compound & space group & system & method & remark & result & lab value \\
\hline
Ga$_2$AsSb & P3m1 & neutral antimony-on-arsenic antisite, 36 atoms per supercell & DFT (r2SCAN) & - & computed gap between the highest occupied and lowest unoccupied levels 0.000 eV & - \\
SbBN$_2$ & P-3m1 & nitrogen-site sulfur (next to 3 B), 1 out of 16 & PW91 & - & total spin magnetic moment of the cell 0.959 μ_B; highest spin moment of any atom 0.206 μ_B & - \\
LaAlGe & I4$_1$md & neutral aluminum-on-germanium antisite, 30 atoms per supercell & DFT-PBE & - & mean outward NN displacement Δr around the defect 0.007 Å; maximum host-atom displacement Δr$_{max}$ 0.027 Å & - \\
LiBeAs & P4/nmm & (100) slab, 7.5 Å thick film & r²SCAN+D3(BJ) & - & conduction band minimum below the vacuum level 2.66 eV & - \\
HfSiO$_4$ & Cmmm & - & HSE06@PBE & - & computed electronic band gap 3.70 eV & HfSiO4 (amorphous): band gap = 6.0 eV \\
antifluorite Na$_2$Te & - & (111) slab, 16.4 Å thick film & revPBE & - & ionisation energy 4.00 eV & - \\
orthorhombic PtSi & Pnma & (001) slab, 8.9 Å thick film & DFT-PBEsol & - & surface energy 1.75 J/m² & - \\
In7GaSe8 & Pm & - & PET-MAD-S 1.6+D3(BJ) (machine-learned potential) & - & enthalpy of formation -0.67 eV/atom & - \\
WMoS$_3$Se & Cm & isolated sheet, 2 layers thick & DFT (LDA) & doubtful & conduction band minimum below the vacuum level 3.94 eV & - \\
ScIn$_3$AlN$_5$ & R3m & neutral oxygen in an interstitial position, pure-element reservoirs, 30-atom supercell & DFT-PBEsol & - & formation energy E$_f$ -0.85 eV & - \\
TiNbInC & P-6m2 & (11-20) slab, 6.3 Å thick film & PET-MAD-S 1.6 (machine-learned potential) & - & surface energy 2.33 J/m² & - \\
SnSi$_3$C$_4$ & R3m & -0.5% biaxial strain in the (111) plane, indexed on the ordered cell & HSEsol & - & computed largest gap near E$_F$ 2.500 eV; computed gap between the highest occupied and lowest unoccupied levels 2.500 eV & - \\
Lu$_2$Pd$_2$In & P4/mbm & (100) slab, 7.5 Å thick film & optB86b-vdW & doubtful & D(E) averaged from about 0.2 eV below to about 0.2 eV above E$_F$ 0.623 states/eV per atom & - \\
rock-salt ScN & Fm-3m & (110) slab, 11.1 Å thick film & RPBE & - & workfunction 2.55 eV & - \\
beta-FeB & Pnma & - & DFT-PBE & - & enthalpy of formation -0.35 eV/atom & formation enthalpy = -71.13 kJ/mol (298 K) \\
In$_3$GaAl$_2$N$_6$ & Cm & - & DFT-PBEsol & - & m$_e$* 0.14 mₑ & - \\
rhombohedral BaTiO3 & R3m & N substituting for O, 4.76% N & PBE+U & - & total spin magnetic moment of the cell 1 μ_B; highest spin moment of any atom 0.730 μ_B & - \\
GaAlNP & P3m1 & (11-20) slab, 7.0 Å thick film & DFT (r2SCAN) & - & nearest-neighbor distance averaged over all atoms 1.978 Å; film thickness (nucleus to nucleus) 6.338 Å; shortest interatomic distance 1.797 Å & - \\
LaY$_3$Al$_4$O$_{12}$ & Im-3m & - & BLYP & - & m$_e$* 0.53 mₑ & - \\
BaNa2S2 & P-3m1 & (11-20) surface, 11.4 Å film & DFT (r2SCAN) & - & conduction band minimum below the vacuum level 1.63 eV & - \\
SnGeSi$_{14}$ & P-42m & neutral germanium-on-silicon antisite (site 4 of 5), pure-element reservoirs, 32-atom supercell & DFT-PBEsol & - & formation energy E$_f$ 0.02 eV & - \\
AlIn$_2$P$_2$As & Cm & - & PET-MAD-S 1.6+D3(BJ) (machine-learned potential) & - & G$_{Hill}$ 33.39 GPa; Hill-averaged Young's modulus 86.10 GPa; max. Γ phonon freq. (computed cell) 421.2 1/cm; enthalpy of mixing ΔH$_{mix}$ from the Cm end members In$_3$P$_2$As and Al$_3$P$_2$As 13.68 meV atom⁻¹; ν$_{VRH}$ 0.289; H$_V$ (empirical estimate) 5.042 GPa & - \\
In$_3$PAsSb & Imm2 & (100) slab, 6.6 Å thick film & vdW-DF-cx & - & conduction band minimum below the vacuum level 4.36 eV & - \\
GaSb & - & (10-10)-oriented film, thickness ≈ 8 Å, P substituted for the outermost Sb & PBE0@PBE & - & ionisation energy 6.00 eV & - \\
rock-salt NaCl & Fm-3m & (110) surface, 12.1 Å film & DFT-PBE & - & surface energy 0.32 J/m² & NaCl (Fm-3m): surface energy = 0.3 J/m² (experimental) \\
AlP & Imm2 & neutral phosphorus vacancy, -1% biaxial strain in the (110) plane, 32-atom supercell & DFT-PBEsol & - & total spin magnetic moment of the cell 0.998 μ_B; highest spin moment of any atom 0.066 μ_B & - \\
PtAu & R-3m & (10-10) slab, 4.1 Å thick film & DFT-PBEsol & - & workfunction 5.63 eV & - \\
Hf$_3$TiS$_8$ & P2/m & neutral sulfur vacancy (site 1 of 4), pure-element reservoirs, 24-atom supercell & PBE+D3(BJ) & doubtful & formation energy E$_f$ 3.60 eV & - \\
InAlN$_2$ & P3m1 & neutral aluminum vacancy, 36-atom supercell, +1.6% in-plane biaxial strain, (0001)-oriented in the ordered crystal's frame & DFT-PBEsol & - & total spin magnetic moment of the cell 2.96 μ_B & - \\
GaAlPSb & P3m1 & - & DFT-PBE & - & volume per atom 25.4 Å³/atom & - \\
WC-type NbN & P-6m2 & (11-20) surface, 7.4 Å film & DFT-PBE & - & surface energy 2.85 J/m² & - \\
Ge$_3$Si$_3$N$_8$ & R-3m & - & DFT-PBEsol & - & a 5.650 Å; lattice parameter c 13.92 Å & - \\